DFT results

the RPA on a reaction (on r2SCAN's orbitals, with some energies from r2SCAN+rVV10) gives In<sub>2</sub>Se<sub>3</sub> (indium(III) selenide) in Cm (remark: with the correction of another form of a product) a RPA energy released on O<sub>2</sub> uptake of 4.10 eV per molecule.
the RPA on a reaction (on r2SCAN's orbitals) predicts that ordered MoTe<sub>1.5</sub>Se<sub>0.5</sub> in P3m1 has a RPA energy released on O<sub>2</sub> uptake of 4.94 eV per molecule.